{"formula": "MgBeTe2", "sg": "I-42d", "xc": "r²SCAN and r²SCAN+rVV10", "remark": "signs depend on the cell's orientation", "Pockels coefficient (r63) [pm/V]": -0.65, "Pockels coefficient (r41) [pm/V]": -0.49}
{"formula": "BaCaZnAs2", "sg": "Cmc21", "xc": "r²SCAN+rVV10 and r²SCAN", "remark": "signs depend on the cell's orientation", "piezoelectric strain coefficient (d15) [pC/N]": 5.1, "piezoelectric strain coefficient (d24) [pC/N]": 14.3, "piezoelectric strain coefficient (d31) [pC/N]": 2.6, "piezoelectric strain coefficient (d32) [pC/N]": 13.5, "piezoelectric strain coefficient (d33) [pC/N]": -22.5}
{"formula": "Co(C10H8N2)(C2O4)", "sg": "C2", "xc": "r²SCAN+rVV10", "isochoric specific heat at 298 K [J/(g K)]": 0.891}
{"formula": "Bi2CuO4", "sg": "I4cm", "case": "at 600 K", "xc": "r2SCAN meta-GGA", "lattice thermal conductivity (a) [W/(m K)]": 2.7, "lattice thermal conductivity (b) [W/(m K)]": 2.7, "lattice thermal conductivity (c) [W/(m K)]": 3.2}